r2SCAN+rVV10 predicts that CsPHSe₃ (C2/m, no. 12) has a VB1–VB2 splitting of 0.28 eV.
r2SCAN+rVV10 gives K₅SnAs₃ (P2₁/c, no. 14) a VB1–VB2 splitting of 0.00 eV.
r²SCAN gives Na₃Ta₂NbN₆ (C2/m, no. 12) a VB1–VB2 splitting of 0.00 eV.
r2SCAN+rVV10 predicts that Tl₂ThI₂Br₄ (C2/m, no. 12) has a VB1–VB2 splitting of 0.03 eV.
r²SCAN predicts that Bi₅O₇(NO₃) (P2₁/c, no. 14) has a VB1–VB2 splitting of 0.00 eV.
r²SCAN predicts that RbTlMoO₄ (P2₁/m, no. 11) has a VB1–VB2 splitting of 0.93 eV.
r²SCAN predicts that Rb₃TaCl₂F₆ (C2/m, no. 12) has a VB1–VB2 splitting of 0.03 eV.
r2SCAN+rVV10 gives NaYSn₂Br₈ (P2/m, no. 10) a VB1–VB2 splitting of 0.11 eV.
r²SCAN gives Y₂MoO₄(SeO₃)₂ (P1̄, no. 2) a VB1–VB2 splitting of 0.01 eV.
r²SCAN gives ThZrGe2O8 (I-4m2) a VB1–VB2 splitting of 0.00 eV.
r2SCAN+rVV10 gives (C₁₂H₁₄N₂)Br₂ (P1̄, no. 2) a VB1–VB2 splitting of 0.01 eV.
r²SCAN gives Pb₃V₂O₈ (P2₁/c, no. 14) a VB1–VB2 splitting of 0.00 eV.
r²SCAN predicts that SrAg₆O₄ (Pnna, no. 52) has a VB1–VB2 splitting of 0.00 eV.
r2SCAN+rVV10 gives CsKNbSeS₂ (P1̄, no. 2) a VB1–VB2 splitting of 1.40 eV.
r²SCAN predicts that Ag₂Cr₂O₇ (P1̄, no. 2) has a VB1–VB2 splitting of 0.00 eV.
r²SCAN gives Ba2CdZnAs2F2 (P-4m2) a VB1–VB2 splitting of 0.00 eV.